Computed values

formula; space group; theory; result
HfTe; P4/nmm; optB86b-vdW; "density ρ 10.48 g cm⁻³; energy relative to competing phases 3 meV/atom; DOS(EF) 0.62 per eV per atom"
Y2O2(CN2); P63/mmc; AFQMC on the volume (against r2SCAN); relative AFQMC correction to the equilibrium volume -0.2 %